Simulation summary

crystal, symmetry, system, method, mean atomic volume [Å³/atom]
Y3As2Bi, P-3m1, -, r2SCAN+D3(BJ)-ATM, 26
Ta4AlSi, I422, -, rev-vdW-DF2, 17
Sr2SnTe3, C2/m, -, MACE-MPA-0 (machine-learned potential), 37
GaCu2Ti, Fm-3m, -, DFT (LDA), 13
WMnBaO6, P312, [11-20] axis strained uniaxially by +2%, DFT (r2SCAN), 14
Al4InPAs4, R3m, -, PET-OMat-S+D3(BJ) (machine-learned potential), 23
GeZr4S3Se7, P3m1, -, r2SCAN+rVV10, 24
Hg2Sn2BiAs3, C2, -, DFT-PBEsol, 30